Calculated properties

We ran TM on Ca1 Os1 Pt1 Si2 [I4̄m2, #119] and found that its mean density of states in a window of roughly ±0.2 eV centred on E_F is 0.310 states/eV per atom.
When Nb3 Ru1 [Cmcm, #63] (+3% biaxial strain in the (001) plane, other dimensions held) is calculated with OFR2, the mean density of states in a window of roughly ±0.2 eV centred on E_F is 0.625 states/eV per atom.
We ran OFR2 on θ-Al2Cu [I4/mcm] (-1.5% uniaxial strain along [100]) and found that its mean density of states in a window of roughly ±0.2 eV centred on E_F is 0.337 states/eV per atom.
When Al2 Co1 Ir1 [P4/mmm, #123] is calculated with HSEsol, the mean density of states in a window of roughly ±0.2 eV centred on E_F is 0.160 states/eV per atom, the spin polarization ratio near the Fermi energy is 24.95 % and the largest on-site spin moment is 0.834 Bohr magnetons.
We ran PBEsol+SOC on Ac1 Ag1 O6 Te1 [P312, #149] (remark: doubtful: a missing or small moment may come from starting with too little spin, or none) and found that its mean density of states in a window of roughly ±0.2 eV centred on E_F is 0.905 states/eV per atom.
We ran WC on TaHfW2 [Fm-3m] and found that its mean density of states in a window of roughly ±0.2 eV centred on E_F is 1.095 states/eV per atom, its Fermi velocity averaged over the Fermi surface is 5.888 10⁵ m/s, its Voigt–Reuss–Hill shear modulus is 73.10 GPa, its modulus of elasticity (Hill average) is 197.7 GPa, its elastic stiffness c11 is 315.6 GPa and its elastic stiffness c12 is 177.5 GPa.
We ran hybrid DFT (HSE06) on Co3 Pd5 [P4/mmm, #123] (-3% biaxial strain in the (001) plane) and found that its mean density of states in a window of roughly ±0.2 eV centred on E_F is 0.403 states/eV per atom, its spin polarization ratio near the Fermi energy is -40.55 % and its largest on-site spin moment is 2.385 Bohr magnetons.
When Ag1 Al2 Ba1 [R3̄m, #166] is calculated with LDA+SOC, the mean density of states in a window of roughly ±0.2 eV centred on E_F is 0.799 states/eV per atom and the Fermi velocity averaged over the Fermi surface is 4.011 10⁵ m/s.
When Pr1 S2 Tl1 [R3̄m, #166] (on the lattice of KPrS2) is calculated with PBEsol+SOC (remark: doubtful: the cells may be in different spin or electronic states, so their differences needn't come from the stated change), the mean density of states in a window of roughly ±0.2 eV centred on E_F is 1.776 states/eV per atom.
When Cd2 Ga3 Zn3 [R32, #155] is calculated with r²SCAN+D3(BJ) (remark: doubtful), the mean density of states in a window of roughly ±0.2 eV centred on E_F is 0.319 states/eV per atom.
We ran DFT-PBEsol on Bi1 Na1 O6 Ru1 Sb1 [R3, #146] (+2.4% biaxial strain in the (0001) plane, other dimensions held) and found that its mean density of states in a window of roughly ±0.2 eV centred on E_F is 0.446 states/eV per atom, its spin polarization ratio near the Fermi energy is -97.12 %, its largest on-site spin moment is 0.809 Bohr magnetons, its E_strain is 13.20 meV per atom and its avg. in-plane stress (+ = tension) is 6.689 GPa.
When B1 neptunium monosulfide is calculated with DFT (LDA), the mean density of states in a window of roughly ±0.2 eV centred on E_F is 3.098 states/eV per atom, the Fermi velocity averaged over the Fermi surface is 1.071 10⁵ m/s, the spin polarization ratio near the Fermi energy is 79.58 %, the Voigt–Reuss–Hill shear modulus is 56.79 GPa, the modulus of elasticity (Hill average) is 147.0 GPa and the elastic stiffness c11 is 336.0 GPa.
We ran MS2 on Sb1 Zr5 [Cmmm, #65] and found that its mean density of states in a window of roughly ±0.2 eV centred on E_F is 1.111 states/eV per atom.
When Ag2 Al4 Cu1 [R3̄m, #166] is calculated with DFT (r2SCAN), the mean density of states in a window of roughly ±0.2 eV centred on E_F is 0.220 states/eV per atom.
We ran DFT (r2SCAN) on gamma-Cu3Sn [Fm-3m] and found that its mean density of states in a window of roughly ±0.2 eV centred on E_F is 0.203 states/eV per atom and its Fermi velocity averaged over the Fermi surface is 12.90 10⁵ m/s.
When Mo3NbCN3 [Amm2] (on the lattice of Zr3NbCN3) is calculated with TM, the mean density of states in a window of roughly ±0.2 eV centred on E_F is 0.703 states/eV per atom.
When C4 Fe4 U1 [I4/m, #87] is calculated with hybrid DFT (HSE06), the mean density of states in a window of roughly ±0.2 eV centred on E_F is 0.284 states/eV per atom, the spin polarization ratio near the Fermi energy is -21.26 % and the largest on-site spin moment is 2.748 Bohr magnetons.
We ran BEEF-vdW on Fe5Al3 [Cmmm] (+0.75% uniaxial strain along [001]) and found that its mean density of states in a window of roughly ±0.2 eV centred on E_F is 1.154 states/eV per atom, its spin polarization ratio near the Fermi energy is -62.35 % and its largest on-site spin moment is 2.495 Bohr magnetons.
When Hf2 Pt1 S4 Te2 [P3m1, #156] is calculated with DFT (LDA), the mean density of states in a window of roughly ±0.2 eV centred on E_F is 0.199 states/eV per atom.
When Al1 Co7 [Fm3̄m, #225] is calculated with DFT (r2SCAN), the mean density of states in a window of roughly ±0.2 eV centred on E_F is 0.671 states/eV per atom, the spin polarization ratio near the Fermi energy is -61.84 % and the largest on-site spin moment is 1.874 Bohr magnetons.
We ran WC on Co3 Ge1 Pd1 Si3 [R3, #146] (at 10 GPa) and found that its mean density of states in a window of roughly ±0.2 eV centred on E_F is 0.423 states/eV per atom.
We ran DFT-PBEsol on vanadium tetraphosphide [C2/c, #15] (+1.5% biaxial strain in the (100) plane) and found that its mean density of states in a window of roughly ±0.2 eV centred on E_F is 0.465 states/eV per atom, its E_strain is 5.090 meV per atom and its avg. in-plane stress (+ = tension) is 3.481 GPa.
When C2 Nb2 Si1 Ta2 [R3m, #160] (+2.4% biaxial strain in the (0001) plane) is calculated with DFT (r2SCAN), the mean density of states in a window of roughly ±0.2 eV centred on E_F is 0.485 states/eV per atom and the avg. in-plane stress (+ = tension) is 5.619 GPa.
When Pd1 Rh4 Sc5 [P4/mmm, #123] (on the lattice of Sc5Co4Pd) is calculated with BEEF-vdW, the mean density of states in a window of roughly ±0.2 eV centred on E_F is 0.462 states/eV per atom.
We ran r²SCAN+rVV10 on S2 Se2 V1 Zr1 [C2/m, #12] and found that its mean density of states in a window of roughly ±0.2 eV centred on E_F is 0.365 states/eV per atom, its spin polarization ratio near the Fermi energy is 79.39 % and its largest on-site spin moment is 1.354 Bohr magnetons.
When Bi1 In2 Li1 Se2 [I4̄m2, #119] is calculated with DFT (LDA), the mean density of states in a window of roughly ±0.2 eV centred on E_F is 0.121 states/eV per atom.
When Ga1 Pd3 [P6₃/mmc, #194] is calculated with DFT-PBEsol, the mean density of states in a window of roughly ±0.2 eV centred on E_F is 0.887 states/eV per atom.
We ran rSCAN on Ag1 Mg1 Y2 [P4/mmm, #123] and found that its mean density of states in a window of roughly ±0.2 eV centred on E_F is 0.919 states/eV per atom and its Fermi velocity averaged over the Fermi surface is 3.014 10⁵ m/s.
We ran LAK on Br1 H1 N2 Pb4 [R3̄m, #166] and found that its mean density of states in a window of roughly ±0.2 eV centred on E_F is 0.101 states/eV per atom.
We ran DFT-PBEsol on ordered PbSn₀.₅Si₀.₅As₂ [I4̄2m, #121] and found that its mean density of states in a window of roughly ±0.2 eV centred on E_F is 0.456 states/eV per atom.
We ran BEEF-vdW on NiCuIn2 [P-6m2] and found that its mean density of states in a window of roughly ±0.2 eV centred on E_F is 0.538 states/eV per atom.
We ran rev-vdW-DF2 on Mo1 Re1 Se6 Ti1 [Cm, #8] and found that its mean density of states in a window of roughly ±0.2 eV centred on E_F is 0.274 states/eV per atom.